Simulation summary

Crystal & Symmetry & Theory & Enthalpy of mixing ΔH$_{mix}$ from the Imm2 end members GaIn$_{2}$N$_{3}$ and GaSc$_{2}$N$_{3}$ [meV/atom] \\
\hline
Ga2ScIn3N6 & P1 & r²SCAN & -1.742 \\